ωB97M-V//ωB97X-D3(BJ) gives the gas-phase protolysis Ti(CH3O)2Cl2 + CH3OH → Ti(CH3O)3Cl + HCl (remark: this method missed its lab check on transition metals' reaction enthalpies) a reaction enthalpy at 298 K of 12.9 kJ/mol, a Gibbs energy of reaction at 100 °C and 1 bar of 21.6 kJ/mol, a Gibbs energy of reaction at 200 °C and 1 bar of 24.3 kJ/mol, a Gibbs energy of reaction at 300 °C and 1 bar of 27.1 kJ/mol and a Gibbs energy of reaction at 400 °C and 1 bar of 29.8 kJ/mol.

r²SCAN predicts that In substituting for Ga neighboring Be substituting for Ga (InGa–BeGa) in beta-gallium(III) oxide (No. 12) (defect charge -1, Ga sites with CN = 4 (host Ga–O 1.84–1.87 Å) and CN = 6 (host Ga–O 1.94–2.07 Å)) (remark: such values missed their lab check, which had only other elements) has an initial-state Ga 2p binding-energy shift from the perfect crystal (mean over 2 atoms 2.7 Å from the defect's centre) of -0.41 eV, an initial-state Ga 2p binding-energy shift from the perfect crystal (one atom 3.9 Å from the defect's centre) of -0.42 eV, an initial-state Ga 2p binding-energy shift from the perfect crystal (one atom 4.1 Å from the defect's centre) of -0.23 eV and an initial-state Ga 2p binding-energy shift from the perfect crystal (one atom 4.2 Å from the defect's centre) of -0.29 eV.

PBEsol (partly with r²SCAN force constants) + T-matrix predicts that the As interstitial (As_{i}) in wurtzite gallium nitride (No. 186) (in the q = +3 charge state) (remark: not checked against measurements; the defect's scattering is probably a little low; a charged defect's resonance can depend on the cell's size; rough, as an atom is too loosely held to be harmonic) has a lowest resonant phonon-scattering frequency (sharp or broad, from the scattering phase shifts) of 0.31 THz.

one-shot HSE06 on r²SCAN+rVV10 orbitals and geometries gives an isolated slab with 6 metal-atom layers built from bulk ferroelectric Pca21 Hf0.5Zr0.5O2 in the (100) orientation (P along c, Hf/Zr alternating planes, 1×2, bare, 1×Mg_Hf and 1×V_O per 51 Å² cell, dopants in cation layer 2 from the undoped film's lower-vacuum-level face) (remark: not checked against measurements; the k-mesh can miss a band edge) an ionisation energy (face with the higher vacuum level before doping) of 8.36 eV, an ionisation energy (face with the lower vacuum level before doping) of 8.43 eV, an electron affinity (face with the higher vacuum level before doping) of 2.97 eV, an electron affinity (face with the lower vacuum level before doping) of 3.04 eV and a computed band gap (counting any surface states) of 5.39 eV.

optB88-vdW//rev-vdW-DF2 gives the reaction Rh(acac)(cod)* → Rh(cyclo[CH2CH2CHCHCH2CHCHCH])(acac)* + H* on Rh(211) precovered with 7.9 O per nm² (1.78 nm² cell, acac: acetylacetonate, cod: 1,5-cyclooctadiene) (remark: the same calculation in rev-vdW-DF2 missed its lab check on clean surfaces' barriers; the barrier may be too high, as the path starts above the reactants' lowest state; the surface itself rearranges; any barrier to entering the layer is left out) an energy of the transition state relative to the gas-phase reactant of -0.83 eV.

r²SCAN gives Ga substituting for Mg (GaMg) in B1 magnesium oxide (net magnetization 1 μB (q = 0), 0 μB (q = -1)) (remark: one charge is never the lowest (negative U); such values missed their lab check) a relaxation energy (charge 0, from the geometry of charge -1) of 1.41 eV, a Huang Rhys factor (charge 0, from the geometry of charge -1) of 21, an effective phonon energy (charge 0, along the 0/-1 configuration coordinate) of 60 meV, a relaxation energy (charge -1, from the geometry of charge 0) of 1.25 eV, a Huang Rhys factor (charge -1, from the geometry of charge 0) of 18 and an effective phonon energy (charge -1, along the 0/-1 configuration coordinate) of 64 meV.

optB88-vdW//rev-vdW-DF2 predicts that the reaction Ti(N(CH3)2)2Cl2* → Ti(N(CH3)2)Cl2* + N(CH3)2* on Si-terminated C54-TiSi2(111) precovered with 8.8 Si per nm² (A = 1.36 nm²) (remark: the same calculation in rev-vdW-DF2 missed its lab check on clean surfaces' barriers; DFT didn't follow the whole path) has an activation barrier from the adsorbed reactant of 0.31 eV and an energy of the transition state relative to the gas-phase reactant of -0.66 eV.

LAK on r²SCAN geometries predicts that an O atom (of a hydroxyl; neighbours In at 2.24 Å (which has 6 O), In at 2.25 Å (5 O), Zn at 2.27 Å (5 O); H at 0.970 Å; 0.97 Å from the defect) at interstitial H (charge +1; as a hydroxyl; nearest metals In at 2.6 Å, In at 2.6 Å, Zn at 2.7 Å, Zn at 2.7 Å and In at 3.0 Å) in amorphous mixed oxide of indium, gallium and zinc in the atomic proportions 5:1:6 (remark: such values missed their lab check; a learned potential made the glass) has a quadrupole coupling C_Q of ¹⁷O of -6.74 MHz and a field-gradient asymmetry η of 0.65.

ωB97M-V/SMD//B3LYP-D4 gives the transition state in the aqueous oxidation of the Ge-Si bond of GeH3-SiH3 (a cluster model of SiGe) by peracetic acid with HF (3 further explicit waters, etchant at 1 mol/L, its parts already together, one-step oxidation; at this point: Ge-O forms, Si-O forms, Ge-Si breaks, O-O breaks and H transfer) a Ge-Si Wiberg bond order (bond to the leaving group) of 0.75, an intrinsic atomic orbital charge on the central Ge of 0.18 e, an intrinsic atomic orbital charge on the leaving Si of 0.64 e and a Ge-O Wiberg bond order (forming bond) of 0.15.

harmonic transition-state theory on RPBE//rev-vdW-DF2 gives dissociation of adsorbed CH3N into CH2N* and H* on Al-terminated NiAl(100) a log10 of the forward rate constant in s⁻¹ (200 °C) of 9.3, a log10 of the forward rate constant in s⁻¹ (300 °C) of 9.9, a log10 of the forward rate constant in s⁻¹ (400 °C) of 10.3 and a log10 of the backward rate constant in s⁻¹ (300 °C, per site at unit coverages) of 9.7.

DD-r²SCAN gives a vacancy on the O sublattice neighboring Y substituting for Al (VO–YAl) in α-aluminum oxide (total magnetization (μB): 0 for q = +2, 1 for q = +1, metastable minimum for q = +1) (remark: such values missed their lab check) a relaxation energy (charge +2, from the geometry of charge +1) of 1.54 eV, a Huang Rhys factor (charge +2, from the geometry of charge +1) of 23, an effective phonon energy (charge +2, along the +2/+1 configuration coordinate) of 59 meV, a relaxation energy (charge +1, from the geometry of charge +2) of 1.52 eV, a Huang Rhys factor (charge +1, from the geometry of charge +2) of 23 and an effective phonon energy (charge +1, along the +2/+1 configuration coordinate) of 59 meV.

PBEsol on HSE06 geometries predicts that an O vacancy (charge 0; 2.7 Å into the amorphous Hf0.5Zr0.5O2 from the interface; nearest its centre are Zr at 1.9 Å, O at 2.0 Å and Hf at 2.0 Å) in a stack of amorphous Hf0.5Zr0.5O2 on amorphous SiO2 (remark: atoms' shifts narrowly missed their lab check; one small model of the interface) has an initial-state O 1s binding-energy shift caused by the defect (one atom 2.9 Å from the defect's centre, the lower in value of 2 sorts there) of -0.06 eV, an initial-state O 1s binding-energy shift caused by the defect (one atom 2.9 Å from the defect's centre, the higher in value of 2 sorts there) of 0.16 eV, an initial-state O 1s binding-energy shift caused by the defect (one atom 3.0 Å from the defect's centre) of 0.00 eV, an initial-state O 1s binding-energy shift caused by the defect (mean over 2 atoms 3.1 Å from the defect's centre, the lower in value of 2 sorts there) of -0.08 eV, an initial-state O 1s binding-energy shift caused by the defect (one atom 3.1 Å from the defect's centre, the higher in value of 2 sorts there) of 0.02 eV and an initial-state O 1s binding-energy shift caused by the defect (one atom 3.2 Å from the defect's centre) of -0.16 eV.

PBEsol ΔSCF on r²SCAN geometries predicts that an O atom (bonded to 2 Zr at 1.91 to 2.05 Å with an angle of 139°; 1.6 Å from the defect's centre; 2.6 Å into the monoclinic ZrO2(010) from the electrode's outer plane) at an O vacancy (4.2 Å into the monoclinic ZrO2(010) from the electrode's outer plane) in a stack of metal-insulator-metal stack of monoclinic (010) ZrO2 with (001) TiN electrodes and an additional oxygen dose of 5.5 × 10¹⁴ atoms/cm² (remark: atoms' shifts narrowly missed their lab check; one small model of the interface; the shift's zero is unsure by a few tenths of an eV) has a core-level O 1s binding-energy shift (relative to the mean line 3 to 5.5 Å from the metal in the monoclinic ZrO2(010) without the defect) of 0.02 eV, an initial-state part of the O 1s shift (relative to the mean line 3 to 5.5 Å from the metal in the monoclinic ZrO2(010) without the defect) of 0.17 eV and a final-state (screening) part of the O 1s shift (relative to the mean line 3 to 5.5 Å from the metal in the monoclinic ZrO2(010) without the defect) of -0.15 eV.

HISS predicts that a vacancy on the As sublattice neighboring Si substituting for As (VAs–SiAs) in ZB gallium arsenide (net magnetization 1 μB (q = +1), 0 μB (q = 0)) (remark: one charge is never the lowest (negative U); such values missed their lab check) has a vertical emission energy if radiative (electron capture at charge +1) of 0.69 eV and a vertical photoionization energy (hole release from charge +1) of 1.02 eV.

HSE06-D3(BJ) on r²SCAN+rVV10 geometries gives a bilayer of GaSe-type Ga2SSe (Se-Ga-Ga-S from the bottom) on PtSe2 in AbC BaaB stacking (atomic planes listed from the bottom, A/B/C for anions, layers strained to share one in-plane unit cell) (remark: not checked against measurements; rough at this method's coarser settings) an electrostatic potential step (vacuum above minus below) of -136.5 mV.

LAK on r²SCAN geometries predicts that an O atom (bonded to 3 In at 2.05 to 2.16 Å) in amorphous In-Zn oxide (In:Zn = 2:1) (defect-free, quenched sample 8) (remark: such values missed their lab check; a learned potential made the glass) has a quadrupole coupling C_Q of ¹⁷O of 5.49 MHz.